First-principles data

[HISS] monoclinic HfO2 (space group P21/c), interstitial Ta, net spin 0 μB at charge +1 and 1 μB at charge 0 (remark: a lower electronic state was found; the carrier changes its orbital on the way; from an extrapolated curve; such barriers missed their lab check, and real ones can be far lower): classical electron capture barrier at charge +1 from the configuration coordinate diagram = 0.01 eV